- H2S adsorbed on bare bixbyite In2O3(111), coverage 0.56 per nm², reacted: split into SH (on In) and H (on O), 1 S-H bond opened: ωB97M-V//r2SCAN+rVV10 (remark: not checked against measurements; other products may be lower) reactive adsorption energy from the gas (negative if exothermic) -2.38 eV
- clean Si(111)-2×2 with adatoms, band of the Si-B stretch of BH2 bonded to Si (mixed with the motion of the slab's own bonds; one mode per cell) at the reacting site after the step BH3(g) → BH2* + H* (at an adatom and the nearest rest atom (bare Si and bare Si)), cell area 1.5 nm²: r2SCAN+rVV10 (remark: the product may have lower forms) harmonic wavenumber 655 cm-1, harmonic wavenumber with D in place of H 612 cm-1
- SiC (P63mc), S on C's site at the C core of the basal 90° Shockley partial, 4H polytype, Burgers vector 1/3⟨1-100⟩, line along ⟨11-20⟩, glide plane (0001), core structure: glide set, with the double-period reconstruction, one defect per 12.3 Å of line: HSE06 on r2SCAN geometries (remark: the same calculation in r2SCAN missed its lab check in Si; the clean core has a lower form, which was corrected for) binding energy to the dislocation (positive if they attract, Fermi level at mid-gap, charge +1 at the core and +2 in the bulk) 1.31 eV, binding energy to the dislocation (positive if they attract, charge +2) 0.97 eV, binding energy to the dislocation (positive if they attract, charge +1) 2.33 eV, binding energy to the dislocation (positive if they attract, charge 0) 3.23 eV
- S on the Ni site at the (101) twin boundary in MnP-type NiSi, 0.99 at/nm² of solute: r²SCAN (remark: a lower structure may exist) shortest S-Ni distance 2.24 Å, shortest S-Si distance 2.75 Å, Bader charge of the S solute -0.65 e, expansion normal to the boundary, relative to the clean one 0.03 Å
- oxygen vacancy near the interface of (0001)-oriented GaN with Al$_{2}$O$_{3}$, 0.8 Å into the amorphous Al2O3 from interface 1, the Ga face, (0001), of GaN against Al2O3, total charge +1, reaction: H in the O vacancy → the vacancy + H on a nearby anion: r²SCAN (remark: one path at one site in one model; the products have a lower arrangement; only H's modes are counted; not checked against measurements) zero-point correction to the forward barrier (with hydrogen) -0.055 eV, zero-point correction to the forward barrier (with deuterium) -0.039 eV, zero-point correction to the reverse barrier (with hydrogen) -0.170 eV, zero-point correction to the reverse barrier (with deuterium) -0.120 eV, zero-point correction to the reaction energy (with hydrogen) 0.115 eV, zero-point correction to the reaction energy (with deuterium) 0.081 eV
- fluorinated α-Al$_{2}$O$_{3}$ (0001) surface with an F coverage of 15.3 nm⁻², reaction Al* + 3 F* + 3 Zn(C2H5)2(g) → Al vacancy + Al(C2H5)3(g) + 3 ZnF(C2H5)(g) at a top Al atom (originally bonded to 3 O and 3 F), 1.37 nm² surface cell: r2SCAN+rVV10 (remark: this method missed its lab check on which materials etch) overall reaction energy per atom removed 7.17 eV
- the aqueous cleavage of the In-O bond of In(OH)2(H2O)-OSn(OH)3 (a cluster model of an oxide of In, Ga, Zn or Sn, such as IGZO or ITO) by H2O2 (keeping its O-O bond), 3 further explicit waters, etchant at 1 mol/L, a path on which the metal first binds the new group: ωB97M-V/SMD//B3LYP-D4 (remark: this method missed its lab check; includes the metal's uptake of water; the metal may hold too few waters; forms with a further bridge, which can be much lower, were left out) Gibbs energy of the reactant complex relative to the separated reactants (25 °C) -64.7 kJ/mol, Gibbs energy of the first transition state relative to the separated reactants (In-O forms, 25 °C) -58.2 kJ/mol, Gibbs energy of the first intermediate relative to the separated reactants (with the bond whole and a new group other than water on the metal, 25 °C) -69.6 kJ/mol, Gibbs energy of the second transition state relative to the separated reactants (2 H transfers, 25 °C) -56.6 kJ/mol, Gibbs energy of the second intermediate relative to the separated reactants (with the bond whole and a new group other than water on the metal, 25 °C) -77.2 kJ/mol, Gibbs energy of the third transition state relative to the separated reactants (In-O breaks, 25 °C) -35.6 kJ/mol
- amorphous In-Ga-Zn oxide (In:Ga:Zn = 1:1:2), O atom (neighbours Ga at 1.84 Å (which has 4 O), Ga at 1.87 Å (5 O), Zn at 2.02 Å (4 O)), defect-free, quenched sample 4: r2SCAN ΔSCF (remark: not checked against measurements; a learned potential made the glass) core-level O 1s binding-energy shift (relative to its element's mean in the defect-free film) 0.00 eV
- the gas-phase dissociative electron attachment e⁻ + MoCpBr2 → MoBr2⁻ + Cp: r2SCAN-D4//ωB97X-D3(BJ) (remark: not checked against measurements) thermochemical threshold energy at 0 K 1.17 eV
- clean (001) surface of germanium with 2×1 periodicity, neutral As atom on Ge's site, 1.28 nm² surface cell: rev-vdW-DF2//r2SCAN+rVV10 (remark: r2SCAN+rVV10 missed its lab check) segregation energy from the ninth atomic layer to the top atomic layer (negative if favourable) -0.76 eV, segregation energy from the ninth atomic layer to the second atomic layer (negative if favourable) -0.46 eV, segregation energy from the ninth atomic layer to the third atomic layer (between the dimer rows) (negative if favourable) -0.16 eV, segregation energy from the ninth atomic layer to the third atomic layer (under a dimer row) (negative if favourable) -0.42 eV, segregation energy from the ninth atomic layer to the fourth atomic layer (between the dimer rows) (negative if favourable) -0.17 eV, segregation energy from the ninth atomic layer to the fourth atomic layer (under a dimer row) (negative if favourable) -0.35 eV
- cubic-derived (Fm-3m) HfO$_{2}$ (111) film with 5 layers of metal ions and vacuum on both sides, H$_{2}$O adsorbed on both faces, 2 per 44 Å² on each: r2SCAN+rVV10 (remark: not checked against measurements; the film left that phase as it relaxed, and what it became depends on the search; sensitive to the arrangement of H; the k-mesh can miss a band edge) ionisation energy (mean of both faces) 6.85 eV, electron affinity (mean of both faces) 1.48 eV, computed band gap (counting any surface states) 5.37 eV
- aqueous conversion of [Ge(C2O4)(OH)3(H2O)]⁻ (distorted octahedral, singlet, ligand bound by 2 carboxyl O) to [Ge(C2O4)(OH)3]⁻ (trigonal bipyramidal, singlet, ligand bound by 2 carboxyl O), balanced by liquid water; ligand, in any protonation state: oxalate: LC-ωPBE-D3(BJ)/SMD//B3LYP-D4 with no outer waters (remark: not checked against measurements) standard Gibbs energy change at 25 °C -18.4 kJ/mol